Relaxed structures from a DFT study of cyclo[CH(SiI3)CHCHCHCH] adsorbed on Si/Ti-terminated Ti5Si3(0001)

They can include metastable forms and reference structures, such as a clean host or a free molecule. Learned potentials proposed many of the starting structures, and made any amorphous part.

A slab (C5H5I3Si37Ti54, net moment 1.3 μB), relaxed in rev-vdW-DF2 with the first 48 atoms held:
104
Lattice="12.894 0 0 -6.447 11.1665 0 0 0 27.5" pbc="T T F"
Si 6.447 0.807 6
Si 2.525 1.458 6
Si 10.369 1.458 6
Ti 0 1.858 6
Ti 4.838 2.793 6
Ti 8.056 2.793 6
Si 0 4.529 6
Si 3.922 5.18 6
Si 8.972 5.18 6
Ti 6.447 5.58 6
Ti -1.609 6.515 6
Ti 1.609 6.515 6
Si 6.447 8.251 6
Si -2.525 8.902 6
Si 2.525 8.902 6
Ti 0 9.303 6
Ti -4.838 10.237 6
Ti 4.838 10.237 6
Ti 4.298 0 7.276
Ti 8.596 0 7.276
Ti -2.149 3.722 7.276
Ti 2.149 3.722 7.276
Ti -4.298 7.444 7.276
Ti 4.298 7.444 7.276
Ti 1.609 0.929 8.552
Ti 11.285 0.929 8.552
Ti 6.447 1.864 8.552
Si 3.922 2.264 8.552
Si 8.972 2.264 8.552
Si 0 2.915 8.552
Ti 4.838 4.651 8.552
Ti 8.056 4.651 8.552
Ti 0 5.586 8.552
Si -2.525 5.987 8.552
Si 2.525 5.987 8.552
Si 6.447 6.637 8.552
Ti -1.609 8.373 8.552
Ti 1.609 8.373 8.552
Ti 6.447 9.308 8.552
Si -3.922 9.709 8.552
Si 3.922 9.709 8.552
Si 0 10.36 8.552
Ti 4.298 0 9.829
Ti 8.596 0 9.829
Ti -2.149 3.722 9.829
Ti 2.149 3.722 9.829
Ti -4.298 7.444 9.829
Ti 4.298 7.444 9.829
Ti 4.881 2.792 11.048
Ti 6.473 5.493 10.986
Ti 1.597 6.523 11.046
Ti -0.01 9.264 11.049
Si 6.449 0.753 11.132
Si 2.563 1.481 11.135
Si 10.354 1.462 11.104
Ti 0.007 1.834 11.057
Ti 8.047 2.794 11.062
Si -0.012 4.495 11.142
Si 9.029 5.194 11.096
Ti -1.573 6.541 11.056
Si -2.557 8.924 11.107
Si 2.538 8.93 11.101
Ti 4.875 10.24 11.095
Ti -4.884 10.259 11.072
Si 3.891 5.183 11.187
Si 6.445 8.202 11.196
Ti 8.609 0.009 12.538
Ti 2.11 3.717 12.518
Ti 10.709 3.693 12.53
Ti -4.242 7.454 12.493
Ti 4.212 7.475 12.503
Ti -2.179 11.151 12.531
Si 6.417 6.656 13.239
Ti 7.982 4.595 13.44
Ti 1.561 0.91 13.514
Ti 11.266 0.926 13.529
Ti 6.404 1.931 13.49
Si 3.852 2.253 13.501
Si 2.441 5.959 13.524
Ti -1.647 8.377 13.536
Ti 1.553 8.384 13.5
Si -0.027 2.945 13.581
Ti -0.051 5.595 13.555
Si -2.574 5.95 13.585
Si -3.949 9.696 13.631
Si -0.017 10.415 13.561
Si 8.935 2.257 13.668
Ti 6.414 9.22 13.718
Si 3.883 9.697 13.654
Ti 4.943 4.608 13.896
H 4.037 6.285 13.995
C 6.608 4.375 15.498
Si 6.787 7.378 15.522
H 7.704 4.198 15.563
I -0.023 0.133 15.733
C 5.653 3.329 15.745
I -0.021 7.489 15.714
C 5.971 5.656 15.76
H 5.886 2.261 15.87
C 4.419 3.951 16.112
C 4.62 5.356 16.118
H 3.496 3.438 16.367
H 3.861 6.096 16.368
I -4.083 7.118 17.03

A slab (C5H5I3Si37Ti54, net moment 1.8 μB), relaxed in rev-vdW-DF2 with the first 48 atoms held:
104
Lattice="12.894 0 0 -6.447 11.1665 0 0 0 27.5" pbc="T T F"
Si 6.447 0.807 6
Si 2.525 1.458 6
Si 10.369 1.458 6
Ti 0 1.858 6
Ti 4.838 2.793 6
Ti 8.056 2.793 6
Si 0 4.529 6
Si 3.922 5.18 6
Si 8.972 5.18 6
Ti 6.447 5.58 6
Ti -1.609 6.515 6
Ti 1.609 6.515 6
Si 6.447 8.251 6
Si -2.525 8.902 6
Si 2.525 8.902 6
Ti 0 9.303 6
Ti -4.838 10.237 6
Ti 4.838 10.237 6
Ti 4.298 0 7.276
Ti 8.596 0 7.276
Ti -2.149 3.722 7.276
Ti 2.149 3.722 7.276
Ti -4.298 7.444 7.276
Ti 4.298 7.444 7.276
Ti 1.609 0.929 8.552
Ti 11.285 0.929 8.552
Ti 6.447 1.864 8.552
Si 3.922 2.264 8.552
Si 8.972 2.264 8.552
Si 0 2.915 8.552
Ti 4.838 4.651 8.552
Ti 8.056 4.651 8.552
Ti 0 5.586 8.552
Si -2.525 5.987 8.552
Si 2.525 5.987 8.552
Si 6.447 6.637 8.552
Ti -1.609 8.373 8.552
Ti 1.609 8.373 8.552
Ti 6.447 9.308 8.552
Si -3.922 9.709 8.552
Si 3.922 9.709 8.552
Si 0 10.36 8.552
Ti 4.298 0 9.829
Ti 8.596 0 9.829
Ti -2.149 3.722 9.829
Ti 2.149 3.722 9.829
Ti -4.298 7.444 9.829
Ti 4.298 7.444 9.829
Ti 0.005 9.28 11.01
Si 6.446 0.758 11.133
Si 2.544 1.461 11.072
Si 10.355 1.455 11.06
Ti 0.001 1.813 11.073
Ti 4.86 2.808 11.094
Ti 8.038 2.792 11.087
Si 0.001 4.477 11.149
Si 3.86 5.21 11.133
Si 9.005 5.194 11.107
Ti 6.435 5.543 11.079
Ti -1.575 6.526 11.068
Ti 1.542 6.551 11.062
Si 6.449 8.206 11.099
Si -2.551 8.915 11.1
Si 2.554 8.921 11.099
Ti -4.869 10.242 11.084
Ti 4.872 10.241 11.091
Ti 4.243 0.003 12.528
Ti 8.661 0.014 12.535
Ti 2.141 3.645 12.531
Ti 10.729 3.631 12.511
Ti -4.293 7.452 12.549
Ti 4.295 7.471 12.546
Ti 8 4.619 13.434
Ti -1.433 8.305 13.406
Ti 1.616 0.907 13.462
Ti 11.262 0.924 13.463
Ti 6.441 1.896 13.48
Ti 4.847 4.635 13.475
Si 2.536 5.928 13.527
Ti 1.523 8.358 13.451
Ti 6.459 9.272 13.478
Si -0.001 10.426 13.484
Si -2.557 5.898 13.569
Si 3.953 2.269 13.723
Si 8.924 2.28 13.739
Si -0.011 2.866 13.673
Ti -0.019 5.57 13.664
Si 6.442 6.603 13.68
Si -3.93 9.702 13.698
Si 3.95 9.715 13.713
C 0.175 7.689 15.276
H -2.077 8.238 15.296
C -1.514 6.11 15.639
H 0.751 8.592 15.585
C 0.793 6.407 15.698
C -1.265 7.608 15.791
C -0.236 5.462 15.898
H -2.415 5.673 16.081
H 1.795 6.34 16.112
H -0.116 4.455 16.291
I -1.044 10.739 17.418
Si -1.564 8.333 17.545
I -3.969 7.991 17.976
I -0.193 7.24 19.262

A slab (C5H5I3Si37Ti54, net moment 0.3 μB), relaxed in rev-vdW-DF2 with the first 48 atoms held:
104
Lattice="12.894 0 0 -6.447 11.1665 0 0 0 27.5" pbc="T T F"
Si 6.447 0.807 6
Si 2.525 1.458 6
Si 10.369 1.458 6
Ti 0 1.858 6
Ti 4.838 2.793 6
Ti 8.056 2.793 6
Si 0 4.529 6
Si 3.922 5.18 6
Si 8.972 5.18 6
Ti 6.447 5.58 6
Ti -1.609 6.515 6
Ti 1.609 6.515 6
Si 6.447 8.251 6
Si -2.525 8.902 6
Si 2.525 8.902 6
Ti 0 9.303 6
Ti -4.838 10.237 6
Ti 4.838 10.237 6
Ti 4.298 0 7.276
Ti 8.596 0 7.276
Ti -2.149 3.722 7.276
Ti 2.149 3.722 7.276
Ti -4.298 7.444 7.276
Ti 4.298 7.444 7.276
Ti 1.609 0.929 8.552
Ti 11.285 0.929 8.552
Ti 6.447 1.864 8.552
Si 3.922 2.264 8.552
Si 8.972 2.264 8.552
Si 0 2.915 8.552
Ti 4.838 4.651 8.552
Ti 8.056 4.651 8.552
Ti 0 5.586 8.552
Si -2.525 5.987 8.552
Si 2.525 5.987 8.552
Si 6.447 6.637 8.552
Ti -1.609 8.373 8.552
Ti 1.609 8.373 8.552
Ti 6.447 9.308 8.552
Si -3.922 9.709 8.552
Si 3.922 9.709 8.552
Si 0 10.36 8.552
Ti 4.298 0 9.829
Ti 8.596 0 9.829
Ti -2.149 3.722 9.829
Ti 2.149 3.722 9.829
Ti -4.298 7.444 9.829
Ti 4.298 7.444 9.829
Ti 4.865 2.815 11.037
Ti 8.008 2.822 10.983
Ti 6.444 5.537 11.041
Si 6.442 0.778 11.103
Si 2.565 1.483 11.125
Ti -0.002 1.825 11.088
Si 0.001 4.502 11.085
Si 8.993 5.2 11.091
Ti -1.586 6.531 11.092
Ti 1.574 6.535 11.088
Si 6.447 8.2 11.125
Si -2.549 8.915 11.08
Si 2.547 8.915 11.085
Ti -0.004 9.272 11.083
Ti -4.858 10.248 11.072
Ti 4.864 10.253 11.095
Si 10.32 1.487 11.179
Si 3.884 5.201 11.168
Ti 2.103 3.748 12.546
Ti -2.13 3.795 12.513
Ti -4.248 7.443 12.534
Ti 4.251 7.472 12.545
Ti -2.135 11.128 12.527
Ti 2.113 11.118 12.516
Si 8.973 2.27 13.42
Ti 1.56 0.912 13.464
Ti 6.442 2.017 13.462
Si 3.879 2.237 13.54
Ti 7.96 4.597 13.461
Ti -0.012 5.56 13.481
Si 6.448 6.68 13.531
Ti -1.626 8.386 13.472
Ti 1.623 8.398 13.487
Ti 6.437 9.348 13.47
Ti 11.197 0.979 13.653
Si -0.024 2.885 13.692
Ti 4.897 4.598 13.702
Si -2.509 6.007 13.73
Si 2.488 6.007 13.688
Si -3.959 9.728 13.685
Si 3.941 9.742 13.703
Si -0.011 10.341 13.695
C 6.576 3.663 15.214
H 6.664 1.312 15.295
H 7.536 4.223 15.443
C 5.397 4.38 15.817
C 6.573 2.273 15.911
H 5.508 5.428 16.124
I 10.591 1.73 16.427
C 5.319 2.24 16.723
C 4.703 3.452 16.677
Si 8.056 1.879 17.129
H 4.957 1.339 17.213
H 3.771 3.692 17.192
I 1.112 10.78 18.002
I 8.084 3.623 18.865

A slab (C5H5I3Si37Ti54, net moment 1.1 μB), relaxed in rev-vdW-DF2 with the first 48 atoms held:
104
Lattice="12.894 0 0 -6.447 11.1665 0 0 0 27.5" pbc="T T F"
Si 6.447 0.807 6
Si 2.525 1.458 6
Si 10.369 1.458 6
Ti 0 1.858 6
Ti 4.838 2.793 6
Ti 8.056 2.793 6
Si 0 4.529 6
Si 3.922 5.18 6
Si 8.972 5.18 6
Ti 6.447 5.58 6
Ti -1.609 6.515 6
Ti 1.609 6.515 6
Si 6.447 8.251 6
Si -2.525 8.902 6
Si 2.525 8.902 6
Ti 0 9.303 6
Ti -4.838 10.237 6
Ti 4.838 10.237 6
Ti 4.298 0 7.276
Ti 8.596 0 7.276
Ti -2.149 3.722 7.276
Ti 2.149 3.722 7.276
Ti -4.298 7.444 7.276
Ti 4.298 7.444 7.276
Ti 1.609 0.929 8.552
Ti 11.285 0.929 8.552
Ti 6.447 1.864 8.552
Si 3.922 2.264 8.552
Si 8.972 2.264 8.552
Si 0 2.915 8.552
Ti 4.838 4.651 8.552
Ti 8.056 4.651 8.552
Ti 0 5.586 8.552
Si -2.525 5.987 8.552
Si 2.525 5.987 8.552
Si 6.447 6.637 8.552
Ti -1.609 8.373 8.552
Ti 1.609 8.373 8.552
Ti 6.447 9.308 8.552
Si -3.922 9.709 8.552
Si 3.922 9.709 8.552
Si 0 10.36 8.552
Ti 4.298 0 9.829
Ti 8.596 0 9.829
Ti -2.149 3.722 9.829
Ti 2.149 3.722 9.829
Ti -4.298 7.444 9.829
Ti 4.298 7.444 9.829
Ti 4.859 2.81 11.002
Ti 8.017 2.819 11.018
Si 6.447 0.776 11.127
Si 2.57 1.487 11.149
Si 10.318 1.494 11.146
Ti 0 1.83 11.087
Si 0.001 4.513 11.065
Si 3.887 5.201 11.113
Si 9.016 5.205 11.124
Ti 6.448 5.533 11.059
Ti -1.575 6.537 11.072
Ti 1.578 6.54 11.071
Si 6.45 8.212 11.108
Si -2.537 8.911 11.062
Si 2.553 8.915 11.077
Ti 0.007 9.269 11.085
Ti -4.853 10.257 11.091
Ti 4.863 10.263 11.094
Ti -2.083 3.774 12.539
Ti 2.094 3.769 12.528
Ti -4.245 7.492 12.527
Ti 4.28 7.47 12.54
Ti -2.144 11.083 12.532
Ti 2.149 11.108 12.538
Si 3.831 2.204 13.417
Ti 1.557 0.91 13.481
Ti 11.319 0.919 13.481
Ti 6.445 2.064 13.503
Si 9.046 2.232 13.454
Ti 4.905 4.549 13.466
Ti 0.012 5.599 13.456
Ti -1.616 8.401 13.466
Ti 1.629 8.388 13.468
Ti 6.448 9.336 13.454
Ti 8.05 4.636 13.617
Si 6.475 6.666 13.552
Si 0.004 2.886 13.737
Si -2.496 6.021 13.686
Si 2.514 6.008 13.67
Si -3.969 9.736 13.748
Si 3.966 9.731 13.731
Si 0.006 10.358 13.694
H 4.435 5.156 15.276
C 5.776 3.286 15.357
C 7.259 3.236 15.464
C 6.644 5.504 15.541
C 7.766 4.582 15.713
H 5.205 2.472 15.828
C 5.369 4.692 15.767
H 7.751 2.387 15.946
H 6.704 6.483 16.028
H 8.646 4.796 16.318
I 2.552 3.453 17.466
Si 4.627 4.78 17.528
I 4.114 7.159 17.914
I 6.212 3.909 19.183

A slab (C5H5I3Si37Ti54, net moment 1.3 μB), relaxed in rev-vdW-DF2 with the first 48 atoms held:
104
Lattice="12.894 0 0 -6.447 11.1665 0 0 0 27.5" pbc="T T F"
Si 6.447 0.807 6
Si 2.525 1.458 6
Si 10.369 1.458 6
Ti 0 1.858 6
Ti 4.838 2.793 6
Ti 8.056 2.793 6
Si 0 4.529 6
Si 3.922 5.18 6
Si 8.972 5.18 6
Ti 6.447 5.58 6
Ti -1.609 6.515 6
Ti 1.609 6.515 6
Si 6.447 8.251 6
Si -2.525 8.902 6
Si 2.525 8.902 6
Ti 0 9.303 6
Ti -4.838 10.237 6
Ti 4.838 10.237 6
Ti 4.298 0 7.276
Ti 8.596 0 7.276
Ti -2.149 3.722 7.276
Ti 2.149 3.722 7.276
Ti -4.298 7.444 7.276
Ti 4.298 7.444 7.276
Ti 1.609 0.929 8.552
Ti 11.285 0.929 8.552
Ti 6.447 1.864 8.552
Si 3.922 2.264 8.552
Si 8.972 2.264 8.552
Si 0 2.915 8.552
Ti 4.838 4.651 8.552
Ti 8.056 4.651 8.552
Ti 0 5.586 8.552
Si -2.525 5.987 8.552
Si 2.525 5.987 8.552
Si 6.447 6.637 8.552
Ti -1.609 8.373 8.552
Ti 1.609 8.373 8.552
Ti 6.447 9.308 8.552
Si -3.922 9.709 8.552
Si 3.922 9.709 8.552
Si 0 10.36 8.552
Ti 4.298 0 9.829
Ti 8.596 0 9.829
Ti -2.149 3.722 9.829
Ti 2.149 3.722 9.829
Ti -4.298 7.444 9.829
Ti 4.298 7.444 9.829
Ti 4.868 2.814 11.036
Ti 8.024 2.815 11.036
Ti 6.444 5.538 11.041
Si 2.558 1.478 11.131
Si 10.334 1.479 11.131
Ti 0 1.826 11.059
Si 0.002 4.497 11.122
Si 3.882 5.202 11.132
Ti -1.575 6.535 11.051
Ti 1.579 6.533 11.054
Si 6.447 8.211 11.13
Si -2.554 8.92 11.127
Si 2.555 8.918 11.123
Ti 0.001 9.269 11.052
Ti -4.867 10.254 11.059
Ti 4.868 10.255 11.061
Si 6.447 0.765 11.156
Si 9.013 5.204 11.169
Ti -2.127 3.721 12.52
Ti 2.137 3.73 12.522
Ti 4.288 7.448 12.521
Ti -4.291 7.458 12.524
Ti -2.152 11.157 12.523
Ti 2.158 11.152 12.52
Ti 1.609 0.927 13.536
Ti 11.287 0.928 13.533
Si 9.004 2.246 13.547
Ti 4.941 4.588 13.505
Ti 0.009 5.578 13.535
Ti -1.614 8.379 13.539
Ti 1.617 8.374 13.535
Ti 6.45 9.298 13.541
Ti 6.45 1.987 13.566
Si 3.888 2.252 13.553
Si 0.005 2.931 13.608
Ti 7.999 4.594 13.637
Si -2.545 5.973 13.564
Si 2.564 5.966 13.589
Si 6.443 6.663 13.556
Si -3.905 9.701 13.607
Si 3.911 9.696 13.606
Si 0.003 10.394 13.569
C 6.371 3.725 15.204
H 5.788 1.494 15.523
H 5.434 4.321 15.466
I 0 7.443 15.71
I 6.445 11.164 15.715
C 7.579 4.401 15.807
C 6.386 2.369 15.867
H 7.605 5.482 15.992
C 7.654 2.242 16.648
C 8.304 3.486 16.584
H 8.146 1.294 16.873
H 9.227 3.728 17.113
Si 5.908 2.248 17.869
I 5.219 4.662 18.338
